First-principles data

Calculations on YIr2O6 (11-20) (P-31m, no. 162) (t_film = 5.2 Å) with r²SCAN (remark: not the ground state) yield a surface energy of 1.5 J/m².

Calculations on the (100) surface of Pd3In (Pmmn) (6.9 Å film) with GGA-PBEsol yield a surface energy of 1.4 J/m².

With PET-OMAD-S (machine-learned potential), we obtain for the (001) surface of BaRh4Sn6 (I-42m) (9.6 Å film) a surface energy of 0.9 J/m².

With LDA, we obtain for CdC4N2H4Cl2 (1 0 0) (C2/m, no. 12) (t_film = 17.3 Å) (remark: doubtful: it includes the strain energy of another functional's geometry) a surface energy of 0.1 J/m².

With GGA-PBEsol, we obtain for CdO (0001) (P6_3/mmc, no. 194) (t_film = 9.5 Å) a surface energy of 0.6 J/m². Measurements on CdO (Fm-3m) find a mean surface energy of 0.5 J/m² (rough surface enthalpy from heat of dissolution of powder, heat of solution calorimetry).

With rMS-RPBEl, we obtain for VIr5 (1 0 0) (Cmmm, no. 65) (t_film = 7.6 Å) (remark: doubtful: it includes the strain energy of another functional's geometry) a surface energy of 3.4 J/m².

Calculations on CdZn2S2Se (11-20) (R3m, no. 160) (t_film = 3.9 Å) with r²SCAN yield a surface energy of 0.3 J/m².

Calculations on CaMgIn (10-10) (P-62m, no. 189) (t_film = 20.7 Å) with r²SCAN+SOC (remark: doubtful: it includes the strain energy of another functional's geometry) yield a surface energy of 0.9 J/m².

Calculations on Ba3Zn4Ge2 (0 1 0) (C2/m, no. 12) (t_film = 4.4 Å) with GGA-PBEsol yield a surface energy of 0.7 J/m².

Calculations on NaICl2 (10-10) (P6_3/mmc, no. 194) (t_film = 7.6 Å) with PET-OMAD-S (machine-learned potential) yield a surface energy of 0.1 J/m².

Calculations on MnNi2 (1 0 1) (I4_1/amd, no. 141) (t_film = 10.4 Å) with PET-OMat-S (machine-learned potential) yield a surface energy of 2.3 J/m².

Calculations on Co2V2O7 (0 1 0) (C2/m, no. 12) (t_film = 4.2 Å) with r²SCAN+rVV10 yield a surface energy of 0.9 J/m².

Calculations on TaW (3 1 1) (Fd-3m, no. 227) (t_film = 3.9 Å) with EAM (force field) yield a surface energy of 2.8 J/m².

Calculations on the (0 0 1) surface plane of ferrous pseudobrookite (FeTi2O5) (t_film = 5.0 Å) with r²SCAN+rVV10 (remark: doubtful: it includes the strain energy of another functional's geometry) yield a surface energy of 1.6 J/m².

Calculations on Hf4C3 (11-20) (R-3m, no. 166) (t_film = 8.2 Å) with MS-B86bl (remark: doubtful: it includes the strain energy of another functional's geometry) yield a surface energy of 3.0 J/m².

Calculations on the (100) surface of Ag2Sn (I4/mmm) (3.6 Å film) with HISS+SOC (remark: doubtful: it includes the strain energy of another functional's geometry) yield a surface energy of 0.7 J/m².

With PET-OMAD-S (machine-learned potential), we obtain for RuAl6Si2 (10-10) (P-62m, no. 189) (t_film = 5.8 Å) a surface energy of 1.0 J/m².

Calculations on the (11-20) surface of PtAuAg2 (P-6m2) (4.2 Å film) with r²SCAN yield a surface energy of 1.3 J/m².

With r²SCAN, we obtain for Ag4Zn5Al (1 1 0) (P4/mmm, no. 123) (t_film = 3.9 Å) a surface energy of 1.0 J/m².

Calculations on Ti5Co4Cu (1 1 0) (P4/mmm, no. 123) (t_film = 8.3 Å) with GGA-PBEsol yield a surface energy of 2.0 J/m².

Calculations on YSc2Ir3 (1 1 0) (P4/mmm, no. 123) (t_film = 4.6 Å) with HSE (remark: doubtful: it includes the strain energy of another functional's geometry) yield a surface energy of 1.7 J/m².

With HSE, we obtain for Nb2Au3 (1 1 0) (I4/mmm, no. 139) (t_film = 8.1 Å) (remark: doubtful: it includes the strain energy of another functional's geometry) a surface energy of 1.7 J/m².

With GGA-PBEsol, we obtain for KAuBr3 (1 0 0) (C2/m, no. 12) (t_film = 10.8 Å) a surface energy of 0.1 J/m².

Calculations on RbAuBr4 (0 0 1) (P2_1/c, no. 14) (t_film = 13.1 Å) with PET-MAD-S 1.6 (machine-learned potential) yield a surface energy of 0.1 J/m².

With GGA-PBEsol, we obtain for ScAgGe (10-10) (P-62m, no. 189) (t_film = 13.8 Å) a surface energy of 1.5 J/m².

With r²SCAN, we obtain for the (110) surface of V3Fe2 (P4/mmm) (6.1 Å film) (remark: doubtful: it includes the strain energy of another functional's geometry) a surface energy of 2.6 J/m².

Calculations on the (101) surface of Hf2Ge (I4/mcm) (4.1 Å film) with PET-OMAD-S (machine-learned potential) yield a surface energy of 2.0 J/m².

With vdW-DF3-opt1, we obtain for the (010) surface of VCoNi2Si5 (Imm2) (7.6 Å film) (remark: doubtful: it includes the strain energy of another functional's geometry) a surface energy of 1.9 J/m².

With SevenNet-0 (machine-learned potential), we obtain for the (110) surface of Ti2Pd2GaSb (I-42d) (8.5 Å film) a surface energy of 1.0 J/m².

Calculations on SrCa2Zn2 (1 0 0) (I4/mmm, no. 139) (t_film = 9.8 Å) with LDA (remark: doubtful: it includes the strain energy of another functional's geometry) yield a surface energy of 0.5 J/m².

With HSE, we obtain for the (11-20) surface of Mg4Pd2GaAl (P-6m2) (4.4 Å film) (remark: doubtful: it includes the strain energy of another functional's geometry) a surface energy of 1.1 J/m².

Calculations on Ca2Pd2In3 (1 1 0) (C2/m, no. 12) (t_film = 8.0 Å) with r²SCAN+D3(BJ)-ATM yield a surface energy of 1.2 J/m².